Task: estimate the r²SCAN result for W on Ga's site with added H near the interface of amorphous Al2O3 on β-Ga2O3(-201) (distance into β-Ga₂O₃ from interface 1: 0.3 Å) (remark: one site in one model; one charge is only metastable; includes a wider rearrangement of the stack; its depth differs with its charge; not checked against measurements).
Answer: transition level above valence band of β-Ga2O3 (0/-2) 3.57 eV and transition level above valence band of β-Ga2O3 (-2/-3) 3.66 eV